Computed values

| compound | space group | case | functional | remark | result |
|---|---|---|---|---|---|
| Hf1 O4 Zr1 | Pc | Sr<sub>Hf</sub>–Ti<sub>Hf</sub>, alloy with ordered site occupancies, energetically preferred defect structure taken separately for each charge | hybrid DFT (HSE06) | the pair may not be bound; the supercell may bias an open shell's anisotropy; not checked against measurements | change in formation energy at a hydrostatic volume change of -1.5% (charge -4, Fermi level at the valence band top) 411 meV; change in formation energy at a hydrostatic volume change of +1.5% (charge -4, Fermi level at the valence band top) -393 meV; change in formation energy at -2% biaxial strain in the (001) plane (charge -4, Fermi level at the valence band top) 388 meV; change in formation energy at -1% strain under uniaxial stress along [100] (charge -4, Fermi level at the valence band top) -8 meV; change in formation energy at +1% strain under uniaxial stress along [100] (charge -4, Fermi level at the valence band top) -3 meV |
| gaseous Hf(EtCp)(NMe2) | - | name: (dimethylamido)(ethylcyclopentadienyl)hafnium | G0W0@ωB97X-D3(BJ)//ωB97X-D3(BJ) | not checked against measurements; spin-contaminated | binding energy of occupied level 1 (counted from the highest, with levels of like energy grouped) 5.8 eV; binding energy of occupied level 2 (counted from the highest, with levels of like energy grouped) 8.0 eV; binding energy of occupied level 3 (counted from the highest, with levels of like energy grouped) 8.8 eV; binding energy of occupied level 4 (counted from the highest, with levels of like energy grouped) 9.1 eV; binding energy of occupied level 5 (counted from the highest, with levels of like energy grouped) 10.8 eV; binding energy of occupied level 6 (counted from the highest, with levels of like energy grouped) 12.3 eV |
| Si(100)-(2×1) with the dangling bond of every dimer atom saturated by one F | - | O atom (in O2Ru; bonded to Ru, and to Si of the surface) of reacted RuO4 (split into O2Ru (on Si) and 2 × O (on Si)), at a coverage of 0.85/nm² | HSE06 ΔSCF on r2SCAN+rVV10 geometries | not checked against measurements; other products may be lower; less sure, as electrons probably drifted into a level that the hole pulls down | core-level O 1s binding-energy shift (relative to O bonded to Ru in gaseous RuO4) -2.27 eV |
| a-InGaZnO (In:Ga:Zn = 1:3:2) | - | O atom (bonded to 2 In and 2 Ga; 2.97 Å from the defect) (the lower in coupling of 2 such) at interstitial H (charge -1; as a hydroxyl; nearest metals Zn at 2.7 Å, Ga at 2.7 Å, Ga at 2.9 Å, In at 2.9 Å and Ga at 3.2 Å) | LAK on r2SCAN geometries | such values missed their lab check; a learned potential made the glass; metals trap two of the electrons, and in HSE06 such forms are almost never as stable as charge +1 | quadrupole coupling C_Q of ¹⁷O -1.16 MHz |
| HfO<sub>2</sub>(001) (monoclinic, clean surface) | - | surface Hf atom (bonded to 6 O; 0.8 Å below the adsorbate-free surface's top heavy atom) beside intact adsorbed H2O2, at a coverage of 0.95/nm² | PBEsol ΔSCF on r2SCAN+rVV10 geometries | its lab check passed, but had no case like this; the surface is metastable, as it has a lower form; its calibration, in a metal, may not carry over; at best metastable, as a reacted form is lower; a bond of the surface opens; less sure for a transition metal in a compound | core-level Hf 4f7/2 binding energy (from the vacuum level of the adsorbate-free surface, calibrated to one measured line) 21.69 eV |
| MgO(100) after 2.8 per nm² O-to-2 F replacements on the bare surface | - | recoil ejection of Mg from the surface, Mg knocked outward at 0° to the surface normal, no atom higher, 4 Mg-F bonds to the substrate, 1.41 nm² supercell at 0 K | r2SCAN molecular dynamics | not checked against measurements; from the kinematics of one elastic head-on hit from behind, so not a sputtering threshold | minimum He ion energy to give the threshold recoil 32.6 eV; minimum Ne ion energy to give the threshold recoil 15.9 eV; minimum Ar ion energy to give the threshold recoil 16.8 eV; minimum Kr ion energy to give the threshold recoil 22.7 eV; minimum Xe ion energy to give the threshold recoil 30.0 eV; minimum electron energy to give the threshold recoil 152 keV |
| initially adsorbate-free monoclinic WO<sub>3</sub>(001) after uptake of 5.5 HF per nm² | - | removal of one surface atom as WO2F2(g), periodic surface cell, 1.08 nm² in area | r2SCAN+rVV10 | not checked against measurements; an upper bound | removal energy (at the easiest site found, with any ligands taken from the surface) 4.68 eV |
| CaO:Ba (rock salt, 2 Ba_Ca in 16 f.u.) | - | single quasirandom configuration, fully relaxed at zero pressure | r2SCAN+rVV10 | not checked against measurements | energy relative to 0.875 rock-salt CaO + 0.125 rock-salt BaO 121.6 meV per formula unit |
| w-AlN | - | Li<sub>Al</sub>–Sc<sub>Al</sub>, charge +1, spin 3/2, about Cs symmetry, nucleus: N with 2 Al at 1.86 Å, 1 Li at 1.99 Å and 1 Sc at 2.03 Å, 3.28 Å from the atom with the most spin | DD-PBE0 on HSE06 geometries | - | isotropic ¹⁴N hyperfine coupling a 6.26 MHz; axial ¹⁴N hyperfine coupling b (A∥ = a + 2b) 3.05 MHz; quadrupole coupling eQVzz/h of ¹⁴N 1.73 MHz; net spin on the atom (in its Voronoi cell) 0.264 electrons |
| bare θ-TaN(0001), ending in Ta | - | N atom (in C4H12NSi; bonded to 2 C and Si, and to Ta of the surface) of reacted SiMe3(NMe2) (split into C4H12NSi (on Ta), CH2 (on Ta) and H (on Ta)), at a coverage of 1.12/nm² | r2SCAN on r2SCAN+rVV10 geometries | the surface is metastable, as it has a lower form; other products may be lower | Bader charge of N (ground state) -1.50 e; Bader charge of N (with the core hole, counting its charge) -1.33 e; adsorbate's gain of Bader electrons with the core hole (which overstates the charge transfer) 0.64 |
| amorphous Ga-Zn-O with Ga:Zn = 1:2 | - | O atom (bonded to 1 Ga and 3 Zn; 3.28 Å from the defect) at an O vacancy (charge +2; the missing O was bonded to 1 Ga and 3 Zn; nearest metals Ga at 2.1 Å, Zn at 2.3 Å, Zn at 2.4 Å, Zn at 2.5 Å and Zn at 3.2 Å) | DFT (r2SCAN) | not checked against measurements; a learned potential made the glass; without the cell's charged background, about 0.2 eV higher per unit of positive charge; with the core hole its sign may differ | initial-state O 1s binding-energy shift (relative to its element's mean in the defect-free film) 0.42 eV; initial-state O 1s binding-energy shift (relative to the same atom without the defect) 0.17 eV |
| breaking of the Si–Cl bond in SiH<sub>3</sub>-Cl by aqueous HF<sub>2</sub>⁻ | - | with 3 extra explicit water molecules and 1 M etchant, via an associative route | LC-ωPBE-D3(BJ)/SMD//B3LYP-D4 | this method missed its lab check; no saddle was found, so a constrained structure stands in for it | Gibbs energy of the second transition state relative to the separated reactants (Si-Cl breaks, 25 °C) -10.9 kJ/mol |